DFT results

BaMg5Si3 (Cmcm, orthorhombic)
functional: r²SCAN
ε_2 at 0.5 eV excluding the intraband (Drude) term: 0.95
ε_2 at 0.75 eV excluding the intraband (Drude) term: 1.9
ε_2 at 1 eV excluding the intraband (Drude) term: 2.8
ε_2 at 1.25 eV excluding the intraband (Drude) term: 11
ε_2 at 1.5 eV excluding the intraband (Drude) term: 19
ε_2 at 2 eV excluding the intraband (Drude) term: 24

Sc5Ga5Al2 (C2/m, monoclinic)
functional: r²SCAN
ε_2 at 3 eV excluding the intraband (Drude) term: 15
ε_2 at 5 eV excluding the intraband (Drude) term: 11

Sc2RhCu (Pmma, orthorhombic)
functional: r²SCAN
ε_2 at 3 eV excluding the intraband (Drude) term: 6.7
ε_2 at 5 eV excluding the intraband (Drude) term: 10

Cu2AuGe4 (C2/m, monoclinic)
functional: r²SCAN
ε_2 at 0.5 eV excluding the intraband (Drude) term: 72
ε_2 at 0.75 eV excluding the intraband (Drude) term: 53
ε_2 at 1 eV excluding the intraband (Drude) term: 47
ε_2 at 1.25 eV excluding the intraband (Drude) term: 43
ε_2 at 1.5 eV excluding the intraband (Drude) term: 32
ε_2 at 2 eV excluding the intraband (Drude) term: 27

Mg2PtAl6 (P-3m1, trigonal)
functional: r²SCAN
ε_2 at 3 eV excluding the intraband (Drude) term: 18
ε_2 at 5 eV excluding the intraband (Drude) term: 4.4

Ta3S2 (Aem2, orthorhombic)
functional: r²SCAN
ε_2 at 3 eV excluding the intraband (Drude) term: 15
ε_2 at 5 eV excluding the intraband (Drude) term: 11

Ca2AuZn5 (Cmcm)
functional: r²SCAN
ε_2 at 3 eV excluding the intraband (Drude) term: 5.2
ε_2 at 5 eV excluding the intraband (Drude) term: 4.9

Sc2HfTi3N6 (C2/m)
functional: r²SCAN
ε_2 at 3 eV excluding the intraband (Drude) term: 2.8
ε_2 at 5 eV excluding the intraband (Drude) term: 6.2

La3PdPt2 (R-3c)
functional: r²SCAN
ε_2 at 0.5 eV excluding the intraband (Drude) term: 29
ε_2 at 0.75 eV excluding the intraband (Drude) term: 34
ε_2 at 1 eV excluding the intraband (Drude) term: 29
ε_2 at 1.25 eV excluding the intraband (Drude) term: 25
ε_2 at 1.5 eV excluding the intraband (Drude) term: 19
ε_2 at 2 eV excluding the intraband (Drude) term: 10

MgAuZn (P63/mmc)
functional: r²SCAN
ε_2 at 0.5 eV excluding the intraband (Drude) term: 70
ε_2 at 0.75 eV excluding the intraband (Drude) term: 69
ε_2 at 1 eV excluding the intraband (Drude) term: 34
ε_2 at 1.25 eV excluding the intraband (Drude) term: 23
ε_2 at 1.5 eV excluding the intraband (Drude) term: 15
ε_2 at 2 eV excluding the intraband (Drude) term: 8.7

Sc5Rh4Pd (P4/mmm)
functional: r²SCAN
ε_2 at 0.5 eV excluding the intraband (Drude) term: 84
ε_2 at 0.75 eV excluding the intraband (Drude) term: 46
ε_2 at 1 eV excluding the intraband (Drude) term: 25
ε_2 at 1.25 eV excluding the intraband (Drude) term: 19
ε_2 at 1.5 eV excluding the intraband (Drude) term: 14
ε_2 at 2 eV excluding the intraband (Drude) term: 9.3

NaMn7O12 (Im-3, cubic)
functional: r²SCAN+U
ε_2 at 3 eV excluding the intraband (Drude) term: 3.5
ε_2 at 5 eV excluding the intraband (Drude) term: 7.4